r²SCAN+rVV10 predicts that the band of the Ge-H stretch of GeH bonded to Ge and two Si (one mode per cell) at the reacting site before the step Cl* + H* → HCl(g) (at the two atoms of one dimer (Ge-Cl and Ge-H)) on otherwise clean Si(001)-2×1 (2.4 nm² cell) (remark: not checked against measurements; this method's intensities are noisy on Si and Ge, and weak ones by twofold or more) has an infrared intensity (per cell, field normal to the surface) of 14 km/mol.